Simulation summary

formula & case & functional & remark & result \\
\hline
InGaZnO$_4$ (amorphous, quench rate = 3 K/ps) & Zn atom (bonded to 4 O; 3.95 Å from the defect) at an O vacancy (charge 0; the missing O was bonded to 2 In, 1 Ga and 1 Zn; nearest metals Ga at 1.5 Å, Zn at 1.8 Å, In at 2.0 Å, In at 2.5 Å and Zn at 3.3 Å) & HSE06 on r2SCAN geometries & such values missed their lab check; a learned potential made the glass & ⁶⁷Zn quadrupole coupling constant (C_Q) -17.5 MHz \\
amorphous indium gallium zinc oxide with an atomic ratio of In:Ga:Zn = 1:1:4 & Zn atom (with a share of the trapped electrons; neighbours O at 2.04, 2.11, 2.29 and 2.44 Å; nearest metal Ga at 2.44 Å; 5.19 Å from the defect) at an O vacancy holding one H (charge -1; as H on metal; the missing O was bonded to 2 Ga and 1 Zn; nearest metals Ga at 1.8 Å, Zn at 1.9 Å, Ga at 2.7 Å, Ga at 3.1 Å and Ga at 3.4 Å) & LAK on r2SCAN geometries & such values missed their lab check; a learned potential made the glass; it may ionize in a larger cell; metals trap two of the electrons, and in HSE06 such forms are almost never as stable as charge +1; the sign means little, as η is near 1 & ⁶⁷Zn quadrupole coupling constant (C_Q) -17.4 MHz; electric-field-gradient (EFG) asymmetry η 0.85 \\
amorphous indium gallium zinc oxide with an atomic ratio of In:Ga:Zn = 4:2:3 & Zn atom (bonded to 4 O; 2.51 Å from the defect) at interstitial H (charge +1; as a hydroxyl; nearest metals Zn at 2.5 Å, Zn at 2.7 Å, Zn at 2.8 Å, In at 2.9 Å and Ga at 3.6 Å) & LAK on r2SCAN geometries & such values missed their lab check; a learned potential made the glass & ⁶⁷Zn quadrupole coupling constant (C_Q) 26.1 MHz \\
amorphous indium zinc oxide with an atomic In:Zn ratio of 1:3 & Zn atom (bonded to 4 O at 1.93 to 2.04 Å), pristine, quenched model 1 & r2SCAN with semicore states & such values missed their lab check; a learned potential made the glass & ⁶⁷Zn quadrupole coupling constant (C_Q) 23.7 MHz \\
amorphous indium gallium zinc oxide with an atomic ratio of In:Ga:Zn = 2:1:3 & Zn atom (bonded to 4 O; 3.21 Å from the defect) at an O vacancy (charge 0; the missing O was bonded to 1 In, 1 Ga and 2 Zn; nearest metals Ga at 1.7 Å, In at 1.9 Å, Zn at 2.0 Å, Zn at 2.6 Å and Ga at 2.8 Å) & r2SCAN & such values missed their lab check; a learned potential made the glass; it may ionize in a larger cell & ⁶⁷Zn quadrupole coupling constant (C_Q) 18.1 MHz; electric-field-gradient (EFG) asymmetry η 0.20 \\
amorphous indium gallium zinc oxide with an atomic ratio of In:Ga:Zn = 5:1:6 & Zn atom (bonded to 4 O; 3.16 Å from the defect) at interstitial H (charge -1; as H on metal; nearest metals Zn at 1.7 Å, Zn at 1.8 Å, Zn at 2.7 Å, Zn at 3.1 Å and Zn at 3.2 Å) & HSE06 on r2SCAN geometries & such values missed their lab check; a learned potential made the glass; usually not the lowest form at this charge & ⁶⁷Zn quadrupole coupling constant (C_Q) 24.3 MHz \\
amorphous indium gallium zinc oxide with an atomic ratio of In:Ga:Zn = 1:1:2 & Zn atom (bonded to 4 O at 1.95 to 2.08 Å), pristine, quenched model 5 & r2SCAN & such values missed their lab check; a learned potential made the glass & ⁶⁷Zn quadrupole coupling constant (C_Q) -20.2 MHz; electric-field-gradient (EFG) asymmetry η 0.58 \\
amorphous indium gallium zinc oxide with an atomic ratio of In:Ga:Zn = 1:3:6 & Zn atom (bonded to 4 O; 3.70 Å from the defect) at an O vacancy holding two H (charge +2; as one H on metal and a hydroxyl; the missing O was bonded to 1 Ga and 3 Zn; nearest metals Ga at 1.7 Å, Zn at 2.0 Å, Zn at 2.1 Å, Zn at 2.4 Å and Ga at 3.3 Å) & r2SCAN & such values missed their lab check; a learned potential made the glass; includes a lasting rearrangement of the glass & ⁶⁷Zn quadrupole coupling constant (C_Q) -18.4 MHz; electric-field-gradient (EFG) asymmetry η 0.79 \\
amorphous indium zinc oxide with an atomic In:Zn ratio of 5:1 & Zn atom (bonded to 4 O; 3.19 Å from the defect) at an O vacancy holding two H (charge +2; as one H on metal and a hydroxyl; the missing O was bonded to 4 In and 1 Zn; nearest metals Zn at 2.0 Å, In at 2.3 Å, In at 2.6 Å, In at 2.7 Å and In at 2.8 Å) & LAK on r2SCAN geometries & such values missed their lab check; a learned potential made the glass & ⁶⁷Zn quadrupole coupling constant (C_Q) -22.8 MHz \\
amorphous indium gallium zinc oxide with an atomic ratio of In:Ga:Zn = 2:2:1 & Zn atom (bonded to 4 O at 1.93 to 2.09 Å), pristine, quenched model 7 & LAK on r2SCAN geometries & such values missed their lab check; a learned potential made the glass & ⁶⁷Zn quadrupole coupling constant (C_Q) -19.0 MHz \\
amorphous indium zinc oxide with an atomic In:Zn ratio of 1:5 & Zn atom (bonded to 3 O; to 4 O without the defect; 3.99 Å from the defect) at an O vacancy (charge +2; the missing O was bonded to 4 Zn; nearest metals Zn at 1.9 Å, Zn at 2.0 Å, Zn at 2.1 Å, Zn at 2.5 Å and Zn at 2.9 Å) & HSE06 on r2SCAN geometries & such values missed their lab check; a learned potential made the glass & ⁶⁷Zn quadrupole coupling constant (C_Q) 49.9 MHz \\
amorphous indium gallium zinc oxide with an atomic ratio of In:Ga:Zn = 2:1:1 & Zn atom (bonded to 4 O at 1.92 to 2.06 Å), pristine, quenched model 6 & r2SCAN & such values missed their lab check; a learned potential made the glass & ⁶⁷Zn quadrupole coupling constant (C_Q) 13.3 MHz; electric-field-gradient (EFG) asymmetry η 0.78 \\
amorphous indium gallium zinc oxide with an atomic ratio of In:Ga:Zn = 3:1:2 & Zn atom (bonded to 5 O; 2.27 Å from the defect) at interstitial H (charge -1; as a hydroxyl; nearest metals Zn at 2.3 Å, In at 2.4 Å, In at 2.7 Å, In at 2.8 Å and In at 3.0 Å) & r2SCAN & such values missed their lab check; a learned potential made the glass; metals trap two of the electrons, and in HSE06 such forms are almost never as stable as charge +1; includes a lasting rearrangement of the glass & ⁶⁷Zn quadrupole coupling constant (C_Q) 15.8 MHz; electric-field-gradient (EFG) asymmetry η 0.89 \\
amorphous indium zinc oxide with an atomic In:Zn ratio of 1:1 & Zn atom (neighbours O at 1.94, 1.97 and 2.11 Å; H at 1.77 and 1.79 Å; nearest metal In at 2.87 Å; 1.77 Å from the defect) at an O vacancy holding two H (charge 0; as two H on metals; the missing O was bonded to 3 In and 1 Zn; nearest metals Zn at 1.9 Å, In at 2.1 Å, In at 2.2 Å, In at 2.7 Å and Zn at 3.2 Å) & r2SCAN & such values missed their lab check; a learned potential made the glass & ⁶⁷Zn quadrupole coupling constant (C_Q) 23.5 MHz; electric-field-gradient (EFG) asymmetry η 0.25 \\
amorphous gallium zinc oxide with an atomic Ga:Zn ratio of 1:2 & Zn atom (bonded to 4 O; 3.97 Å from the defect) at an O vacancy (charge 0; the missing O was bonded to 2 Ga and 1 Zn; nearest metals Ga at 1.5 Å, Ga at 1.6 Å, Zn at 2.0 Å, Zn at 2.7 Å and Zn at 3.6 Å) & r2SCAN & such values missed their lab check; a learned potential made the glass & ⁶⁷Zn quadrupole coupling constant (C_Q) 23.3 MHz; electric-field-gradient (EFG) asymmetry η 0.75 \\